Simulation summary

1. kyanite (Al2O5Si), +3% strain along the [010] axis, no transverse cell relaxation: G0W0+BSE refractive index at 589 nm including excitonic effects 1.699; vs observed: unstrained Al2O5Si (kyanite, P-1): refractive index = 1.72 (at 589 nm, mineral)
2. Xe (space group P63/mmc), pressure: 8 GPa: HSE06+BSE refractive index at 589 nm including excitonic effects 2.005; vs observed: Xe (solid, Fm-3m) at ambient pressure: refractive index = 1.485 (at 589 nm, 80 K)
3. MgSe3Sr2 (space group P-3m1), in the unit cell of Sr2MgS3: HSE06+BSE refractive index at 589 nm including excitonic effects 2.660
4. LiTaO3 (space group R-3c), +4.5% shear strain between [0001] and [1-100]: G0W0+BSE refractive index at 589 nm including excitonic effects 2.402; vs observed: unstrained LiTaO3 (R3c): refractive index = 2.18